We ran r2SCAN on LiGd2SiB3O10 (P-1) and found that its E_form is -3.09 eV/atom.
We ran r2SCAN on Ti2GaAl (P4/mmm) and found that its density is 5.05 g cm⁻³, its decomposition energy ΔE_d (compound minus competing phases) is 11 meV/atom and its DOS at the Fermi level is 0.70 per eV per atom.